Simulation summary

According to PET-OMAD-S (machine-learned potential), monoclinic Ca-Ag-Ga compound CaAgGa4 (C2/m, No. 12) has an incompressibility of 60 GPa.
At the r²SCAN level, the (10-10) surface of α-NiS (P63/mmc) (5.9 Å film) shows an average distance from each atom to its closest neighbor of 2.301 Å, a film thickness (nucleus to nucleus) of 4.746 Å and a minimum atomic pair distance r_min of 2.283 Å.
At the PBEsol level, Ru5AuGa6 (Immm) shows a mean density of states in a window of roughly ±0.4 eV centred on EF of 0.497 states/eV per atom.
At the r²SCAN level, a neutral Pt-on-Ge antisite in Pt5PdGe2Si (Cm) (27-atom cell) shows an avg. 1NN radial relaxation around the defect (+ outward, − inward) of 0.122 Å and a maximum displacement of a host atom from its unrelaxed position of 0.839 Å.
According to MACE-MPA-0 (machine-learned potential), monoclinic Pb2Si5Ge3O18 (Pm, No. 6) has a maximum zone-centre vibrational frequency of the computational cell of 1035 1/cm.
According to PBEsol, Nb2CoSi2 (Immm) (remark: doubtful: it relaxed to a cell whose proportions differ from the given one's by over 8%) has a Debye temperature from elastic constants of 598.7 K.
According to PBEsol, Ru2B3 (P63/mmc) has a mean density of states in a window of roughly ±0.4 eV centred on EF of 0.205 states/eV per atom.
At the HSE06+D3(BJ) level, trigonal Hf2TaS4Se2 (P-3m1, No. 164) shows a mean density of states in a window of roughly ±0.4 eV centred on EF of 0.216 states/eV per atom.
According to Stillinger-Weber (force field), monoclinic Hg6TeSSe4 (Cm, No. 8) has a Hill-averaged shear modulus GH of 18.67 GPa, a Hill-averaged Young's modulus of 50.05 GPa, a maximum zone-centre vibrational frequency of the computational cell of 327.2 1/cm, a mixing energy relative to Hg3SSe2 and Hg3TeSe2 in the Cmc21 structure of 4.193 meV atom⁻¹, a Poisson's ratio (Voigt–Reuss–Hill average) of 0.341 and a longitudinal sound velocity vl (polycrystalline) of 3.074 km s⁻¹.
At the r2SCAN+SOC level, Ti3V2Mo (Cmmm) (remark: not the ground state; doubtful) shows a mean density of states in a window of roughly ±0.4 eV centred on EF of 1.454 states/eV per atom.
According to PBEsol, O substituting for Se in rocksalt stannous selenide (1/27 substitution) has a unit-cell parameter a of 5.923 Å, an average nearest-neighbor distance at the 6-coordinate dopant site of 2.895 Å and a per-atom volume change ΔV/V0 of -0.475 %.
At the PBEsol level, the (110) surface of tetragonal Fe-Co compound Fe6Co (I4/mmm, No. 139) (film thickness 7.9 Å) shows a net spin moment of 2.40 μB per atom.
According to PET-OMat-S (machine-learned potential), rhombohedral Zn2STe (R3m, No. 160) has a formation energy from the elements of -0.57 eV/atom.
According to HSE06, the (110) surface of RhPt (I41/amd) (9.5 Å film) has a theoretical Eg of 0.00 eV.
According to SOGGA11, Sn substituting for Ga (site 5 of 5) in trigonal Ga5AlN3As3 (P3m1, No. 156) (1/15 substitution) has a ΔE_sub of 1.64 eV.
At the SevenNet-l3i5 (machine-learned potential) level, NiSnBi (R-3m) shows a lowest optical-branch frequency at the BZ center (negative for an imaginary mode) of 30.60 1/cm.
At the SevenNet-0 (machine-learned potential) level, a neutral missing Sn atom (site 3 of 6) in trigonal Sn6GeSi5 (P3m1, No. 156) (36-atom host supercell, chemical potentials taken from the elemental phases) shows a formation enthalpy of -0.07 eV.
According to PBEsol, the (101) surface of AgTaO3 (P4/mbm) (6.4 Å film) has a theoretical direct gap Eg,dir of 2.307 eV.
At the rev-vdW-DF2 level, cubic PtSbSe (P213, No. 198) shows a theoretical Eg of 0.00 eV.
At the PBEsol level, a neutral missing O atom (next to 1 Ru) in orthorhombic strontium ruthenium iron oxide (Sr4RuFeO8) (Cmmm, No. 65) (28-atom host supercell, chemical potentials taken from the elemental phases) (remark: doubtful) shows a formation enthalpy of 4.27 eV.
At the HSE06 level, the (110) surface of orthorhombic Pt-Ni compound Pt3Ni (Pmmm, No. 47) (film thickness 8.8 Å) shows an E_vac − EF of 5.26 eV.
According to PBEsol, a neutral missing C atom (2-fold site) in tetragonal lead(II) squarate (PbC4O4) (I41/amd, No. 141) (36-atom host supercell, chemical potentials taken from the elemental phases) has a formation enthalpy of 1.70 eV.
According to TASK, the (110) surface of tetragonal lithium aluminum ditelluride (LiAlTe2) (I-42d, No. 122) (film thickness 11.2 Å) has an ionization potential of 6.05 eV.
At the TPSSh level, Hg2Zn2S3Se (Cm) shows a V/N of 23.8 Å^3/atom.
According to HSE03, the (010) surface of orthorhombic V-Cu compound V9Cu (Cmmm, No. 65) (film thickness 7.9 Å) has an E_vac − EF of 4.56 eV.
According to r²SCAN, a neutral Mn-on-Al antisite defect in tetragonal Mn-Ga-Al compound MnGaAl (P42/mmc, No. 131) (supercell of 24 atoms) has an avg. 1NN radial relaxation around the defect (+ outward, − inward) of 0.011 Å and a maximum displacement of a host atom from its unrelaxed position of 0.076 Å.
According to optB88-vdW, Ca substituting for Mg in orthorhombic Mg-Sc-Pd compound Mg2ScPd (Cmcm, No. 63) (1/12 substitution) has a mean density of states in a window of roughly ±0.4 eV centred on EF of 0.704 states/eV per atom.
At the HSE06 level, the (101) surface of BaMg (P4/mmm) (12.1 Å film) shows an E_vac − EF of 2.46 eV.
According to WC, the (101) surface of bct elemental tin (I4/mmm, No. 139) (film thickness 7.7 Å) has an E_vac − EF of 3.90 eV. Measurements on Sn (I41/amd) find a work function of 4.5 eV.
At the LDA level, a neutral missing La atom in cubic Laves phase lanthanum dialuminide (supercell of 24 atoms) shows a mean density of states in a window of roughly ±0.4 eV centred on EF of 0.545 states/eV per atom.
According to HSE12, the (100) surface of tetragonal cesium platinum mercury bromide (Cs2PtHgBr6) (I4/mmm, No. 139) (film thickness 11.7 Å) has an electron affinity χ of 4.22 eV.
At the r²SCAN level, tetragonal Co-Ga-Al compound Co5Ga4Al (P4/mmm, No. 123) shows a unit-cell parameter a of 2.841 Å, a c-axis lattice parameter of 14.19 Å, a D_calc of 8.708 g cm⁻³, an average distance from each atom to its closest neighbor of 2.458 Å and a minimum atomic pair distance r_min of 2.453 Å.